Computed values

- aqueous cleavage of the Si-O bond of Si(CH(CH3)2)(OH)2-OSiH3 (a cluster model of a low-k film or a silane's monolayer) by acid hydrolysis with H3O⁺, 3 further explicit waters, etchant at 1 mol/L, associative path: ωB97M-V/C-PCM//B3LYP-D4 (remark: this method missed its lab check; probably too high, as the hydronium must stay beside the bond) ΔG(separated reactants → reactant complex) at 25 °C 32.3 kJ mol⁻¹, free energy ΔG of the reaction intermediate referenced to infinitely separated reactants (adduct, 25 °C) 95.4 kJ mol⁻¹, Gibbs free energy of the product complex relative to the separated reactants at 25 °C 47.0 kJ mol⁻¹
- tetragonal Hf0.75Zr0.25O2 (P42/nmc) whose O sites are 3.12% vacant, uncompensated, stress-free, one quasi-random Hf24Zr8O62 cell: DFT (PBEsol) (remark: not checked against measurements) smallest pseudocubic lattice constant 5.044 Å, middle pseudocubic lattice parameter 5.050 Å, length of the longest pseudocubic cell edge 5.157 Å
- the gas-phase dissociative electron attachment e⁻ + InH2(PH3) → InH2⁻ + PH3: r2SCAN-D4//ωB97X-D3(BJ) (remark: not checked against measurements) thermochemical onset at 0 K -0.91 eV
- amorphous indium-gallium oxide (1:2 In:Ga), O atom (bonded to 1 In and 2 Ga; 2.91 Å from the defect) at interstitial H (charge -1; as a hydroxyl; nearest metals Ga at 2.5 Å, In at 2.6 Å, Ga at 2.6 Å, In at 2.8 Å and Ga at 2.9 Å): LAK on r2SCAN geometries (remark: such values missed their lab check; a learned potential made the glass; metals trap two of the electrons, and in HSE06 such forms are almost never as stable as charge +1; includes a lasting rearrangement of the glass) ¹⁷O quadrupole coupling constant (C_Q) 4.43 MHz
- reaction C2H4* + O* → CH2CH* + OH* on the Mo(110) surface: rev-vdW-DF2 (remark: this method missed its lab check) transition-state energy relative to the separately adsorbed reactants 1.43 eV
- polar orthorhombic (Pca21) ZrO2 with Zn on 9.38% of the cation sites and compensating vacancies on 4.69% of the O sites, stress-free, one quasi-random Zr29Zn3O61 cell, single domain, axis 1 the long one and 3 along the polarization as counted from fluorite: HSE06 hybrid DFT (remark: not checked against measurements) elastic stiffness coefficient c44 (Voigt notation) 67 GPa, elastic stiffness coefficient c55 (Voigt notation) 66 GPa, elastic stiffness coefficient c66 (Voigt notation) 87 GPa
- HF-mediated Si–N bond cleavage in the Si(NHSiH3)2F-NHSiH3 cluster model of SiN_x in water, 3 further explicit waters, etchant at 1 mol/L, associative path: ωB97M-V/C-PCM//B3LYP-D4 (remark: this method missed its lab check; ωB97M-V's Si-N barriers are far below those from measured etch rates) largest free energy barrier at 25 °C measured from the reactants or any preceding minimum 56.0 kJ mol⁻¹, per-bond log10 TST rate (rate in s⁻¹) for 1 M etchant at T = 25 °C 3.0
- β-Si3N4, native Si interstitial, charge +3, spin 1/2, about Cs symmetry: r2SCAN on HSE06 geometries total net spin on nitrogen atoms 0.42 electrons, total net spin on silicon atoms 0.58 electrons
- the gas-phase dissociation VOCl⁻ → VO⁻ + Cl: ωB97M-V//ωB97X-D3(BJ) (remark: not checked against measurements) dissociation energy (T = 0 K) 5.09 eV
- InN in P6_3mc, hexagonal, As substituting for In at the I1 intrinsic stacking fault on (0001), charge 0: r2SCAN meta-GGA (remark: not checked against measurements; the reference site may not be converged; the charge may not stay on the guest) ΔE_seg (site adjacent to the fault plane, nearest position, negative = segregation favored) -0.057 eV, ΔE_seg (most favorable site near the fault, negative = segregation favored) -0.067 eV, Δγ per 1% of sites (dilute random solution estimate) -0.7 mJ/m²
- amorphous Al2O3 with 7.2 OH/nm², reaction O-H* + Si(nPr)Cl3 → O-Si(nPr)Cl2* + HCl (Si(nPr)Cl3 = trichloro(propyl)silane), 1.11 nm² cell, gas at 10 Pa: transition-state theory on rev-vdW-DF2//r2SCAN+rVV10 (remark: this method missed its lab check on sticking probabilities; one patch of a glass that a learned potential made; other bonds change too; the slab has a lower form) log10(k_rev/s⁻¹) at 250 °C 4.2, log10 of the reactive uptake coefficient at 250 °C -1.6
- Br⁻ + RuBr3⁺ ion-pair channel of gas-phase RuBr4 under electron impact: ωB97M-V//ωB97X-D3(BJ) (remark: not checked against measurements; a ground state's spin is unsure) thermochemical onset at 0 K 7.95 eV
- BN in F-43m, Frank partial of vacancy type, Burgers vector 1/3⟨111⟩, line along ⟨110⟩, fault plane (111), lowest core structure found, dipole array with cores 12 Å apart: dielectric-dependent r2SCAN hybrid on r2SCAN geometries (remark: not checked against measurements; the cell has little or no gap, so it may not be converged; a split core, whose energy depends on the cell; an electronic state is unsure) total energy per unit length of dislocation line, E_core + Eel + ESF, B/N core average 3.837 eV/Å
- Ir in Fm-3m, in shear on (110) along [1-10], other stresses relaxed: r2SCAN meta-GGA (remark: past the first instability in r2SCAN) strain perpendicular to the slip plane at a shear strain of 14% 0.2 %, strain perpendicular to the slip plane at a shear strain of 17.5% 0.3 %, strain perpendicular to the slip plane at a shear strain of 21% 0.3 %, strain perpendicular to the slip plane at a shear strain of 24.5% 0.4 %, strain perpendicular to the slip plane at a shear strain of 28% 0.3 %, strain perpendicular to the slip plane at a shear strain of 29.8% 0.2 %
- the gas-phase ligand exchange Ti(CH3)Cl3 + BH3 → TiHCl3 + BH2CH3: ωB97X-D3(BJ) transition-state entropy at 298 K and 1 bar (relative to the separated reactants, singlet path) -129.2 J/(mol K), zero-point contribution to the transition-state enthalpy (relative to the separated reactants, singlet path) 7.8 kJ/mol
- AuAl2 in Fm-3m, Al on Au's site paired with one Au vacancy: RPBE (remark: the same calculation in r2SCAN missed its lab check on diffusion in compounds) migration barrier Em 1.17 eV, activation enthalpy of diffusion, ΔHf + ΔHm, at stoichiometry and 300 °C 4.11 eV
- aqueous [Pt(CH3N5)(OH)(H2O)2]⁺, square planar, singlet, ligand bound by 1 ring N, protonated at ring N; ligand, in any protonation state: 5-aminotetrazolate: ωB97M-V/SMD//B3LYP-D4 with no outer waters IAO charge on Pt 0.86 e, intrinsic atomic orbital charge on the 5-aminotetrazolate ligand 0.28 e, average intrinsic atomic orbital (IAO) charge per coordinated water molecule 0.19 e, hydroxide ligand IAO charge -0.52 e, most positive IAO partial charge among the hydrogen atoms 0.451 e
- gas-phase dissociative ionization e⁻ + YMe2(OH) → YMe2 + OH⁺ + 2 e⁻: r2SCAN-D4//ωB97X-D3(BJ) (remark: not checked against measurements) thermochemical onset at 0 K 18.23 eV
- bare a-InGaZnO4 surface, N atom (bonded to 2 C and Si, and to Zn of the surface) of intact adsorbed SiMe3(NMe2), coverage 0.86 per nm²: r2SCAN on r2SCAN+rVV10 geometries (remark: one small patch, and a learned potential made the glass) ground-state QTAIM charge of N -1.46 e, final-state Bader charge of N, including the core-hole charge -1.30 e, extra electrons in the adsorbate's Bader volumes with the core hole relative to the ground state (overestimate of charge transfer) 0.21
- Σ17(223)[1-10] symmetric tilt grain boundary of fcc gold: RPBE (remark: the same calculation in r2SCAN missed its lab check) grain-boundary energy, γGB 0.231 J/m^2
- cyclo[C(CHCH2)CHCHCHCH]* → cyclo[C(CHCH)CHCHCHCH]* + H* on Co(0001): optB88-vdW//rev-vdW-DF2 (remark: not checked against measurements) energy change of the surface reaction, each species adsorbed on its own 0.04 eV
- reaction MnH(CO)5⁺(g) → Mn(CO)5(g) + H⁺(g): ωB97M-V//ωB97X-D3(BJ) (remark: not checked against measurements; far from the other functionals; the double hybrid and the other functionals disagree) dissociation energy (T = 0 K) 8.18 eV
- ligand-exchange intermediate for NbBr5(g) + Al(CH3)3(g) → Nb(CH3)Br4(g) + Al(CH3)2Br(g), singlet, with both the old and the new bonds: ωB97X-D3(BJ) entropy with respect to the infinitely separated reactants (298 K, 1 bar) -191.0 J/(mol K), length of the additional Nb-H bond between the two reactants 2.29 Å, Nb–H Mayer BO (additional inter-reactant bond) 0.14, Σq_Hirshfeld (atoms of reactant 1) 0.07 e
- a-InGaZnO (In:Ga:Zn = 1:2:1) with one O atom replaced by F, at an O site originally bonded to Ga at 1.86 Å, In at 2.06 Å, In at 2.16 Å: HSE06 hybrid DFT (remark: a learned potential made the glass; not checked against measurements; one site in one model; may include the glass's own relaxation; the ion has left its site, so it's more like an interstitial near a neutral vacancy) (+/−) thermodynamic transition level below the conduction band edge -0.24 eV